Task: estimate the r²SCAN+rVV10 result for rhombohedral CdInSbS (R3m).
Answer: root mean square atomic displacement (Cd, ∥ c, 298 K) 0.132 Å, root-mean-square displacement of cadmium perpendicular to the c axis at 298 K 0.148 Å, root mean square atomic displacement (In, ∥ c, 298 K) 0.130 Å, root-mean-square displacement of indium perpendicular to the c axis at 298 K 0.135 Å, root mean square atomic displacement (Sb, ∥ c, 298 K) 0.119 Å and root-mean-square displacement of antimony perpendicular to the c axis at 298 K 0.129 Å

Q: What does DFT-r2SCAN give for Hf7ZrO16 (P1)?
A: The c$_{v}$ at 298 K is 0.283 J g⁻¹ K⁻¹.

Q: What does DFT-r2SCAN give for monoclinic Ag$_{2}$ZnIn$_{2}$S$_{5}$ (Cm) (at 300 K)?
A: The median free path ℓ of the phonons that carry heat is 14 nm, the median heat-carrier speed is 1.6 km s⁻¹ and the median τ of heat-carrying phonons is 8.9 ps.

Q: What does r²SCAN + spin-orbit coupling give for Ca2RhTaO6 (P21/c) (remark: The undoped crystal's own electrons and holes change the coefficient by 10 μV/K or more up to 10¹⁸ per cm³ at 900 K, and the second set's often at heavier doping and lower temperature too. Those values hang on the gap, and on giving electrons and holes the same relaxation time. r2SCAN usually makes a gap too narrow. HSE06 gives these bands a gap of 2.93 eV; The holes are so heavy that they may hop rather than move in bands, which the calculation assumes)?
A: The Seebeck coefficient at zero doping and 900 K with 1/τ(E) ∝ DOS(E) is -900 μV K⁻¹.

Task: estimate the DFT-r2SCAN result for BaGaAsO (P63mc).
Answer: wavenumber ν̃ of the most intense IR line 296 1/cm, highest infrared intensity among the vibrational modes 896 km/mol, total infrared absorption intensity 2174 km/mol and maximum polar LO phonon wavenumber 636 1/cm

Q: What does r²SCAN + spin-orbit coupling give for RbMo3Se3 (P6_3/m) (remark: The undoped crystal's own electrons and holes change the coefficient by 10 μV/K or more up to 10²⁰ per cm³ at 300 K, up to 10²⁰ at 600 K and up to 10²⁰ at 900 K, and the second set's often at heavier doping and lower temperature too. Those values, of which some even have their sign reversed, hang on the gap, and on giving electrons and holes the same relaxation time. r2SCAN can close a real gap. HSE06 gives these bands no gap)?
A: The a-axis electrical conductivity per relaxation time σ/τ of the undoped material at 300 K is 0.014 ×10¹⁸ per Ω m s, the a-axis electrical conductivity per relaxation time σ/τ of the undoped material at 600 K is 0.025 ×10¹⁸ per Ω m s, the a-axis electrical conductivity per relaxation time σ/τ of the undoped material at 900 K is 0.053 ×10¹⁸ per Ω m s, the intrinsic c-axis conductivity per unit relaxation time (σ$_{c}$/τ) at T = 300 K is 160 ×10¹⁸ per Ω m s, the intrinsic c-axis conductivity per unit relaxation time (σ$_{c}$/τ) at T = 600 K is 190 ×10¹⁸ per Ω m s and the intrinsic c-axis conductivity per unit relaxation time (σ$_{c}$/τ) at T = 900 K is 190 ×10¹⁸ per Ω m s.

Task: estimate the DFT-r2SCAN result for monoclinic potassium lutetium diphosphate (P2$_{1}$/c).
Answer: first moment of the normalized potassium partial phonon density of states 96 1/cm, first moment of the normalized lutetium partial phonon density of states 135 1/cm, first moment of the normalized phosphorus partial phonon density of states 648 1/cm and first moment of the normalized oxygen partial phonon density of states 508 1/cm

Q: What does HSE06 + spin-orbit coupling give for free carriers (electrons) in monoclinic SbP$_{3}$O$_{9}$ (Cc)?
A: The Seebeck coefficient at 900 K and a carrier concentration of 1e+18 cm⁻³ is -719 μV K⁻¹, the Seebeck coefficient at 900 K and a carrier concentration of 1e+19 cm⁻³ is -521 μV K⁻¹, the Seebeck coefficient at 900 K and a carrier concentration of 1e+20 cm⁻³ is -323 μV K⁻¹ and the Seebeck coefficient at 900 K and a carrier concentration of 1e+21 cm⁻³ is -125 μV K⁻¹.

Task: estimate the DFT-r2SCAN result for cubic Ba$_{2}$PtZrO$_{6}$ (Fm$\bar{3}$m) (at 300 K).
Answer: median free path ℓ of the phonons that carry heat 55 nm, median heat-carrier speed 3.1 km s⁻¹ and median τ of heat-carrying phonons 13 ps

Q: What does DFT-r2SCAN give for monoclinic ordered AgAlSe$_{1.5}$S$_{0.5}$ (C2)?
A: The position of the strongest Raman peak is 236 1/cm, the area percentage of the strongest Raman peak is 28, the scattering efficiency of the strongest Raman line is 480 ×10⁻⁹ per cm per sr, the summed Raman efficiency ΣS_i (all peaks) is 1700 ×10⁻⁹ per cm per sr and the Tr(ε$_{∞}$)/3 is 5.89.

Q: What does DFT-r2SCAN give for ZnS (P3m1)?
A: The C11 is 130 GPa, the C12 is 60.2 GPa, the C13 is 45.4 GPa, the C33 is 147 GPa, the C44 is 30.6 GPa and the C14 is 0.0 GPa.

Task: estimate the HSE06 + spin-orbit coupling result for rhombohedral ordered ZnTe$_{0.5}$Se$_{0.5}$ (R3m).
Answer: S$_{a}$ (undoped, 600 K) -267 μV K⁻¹, S$_{a}$ (undoped, 900 K) -209 μV K⁻¹, intrinsic Seebeck coefficient along the c axis at 600 K -1022 μV K⁻¹ and intrinsic Seebeck coefficient along the c axis at 900 K -717 μV K⁻¹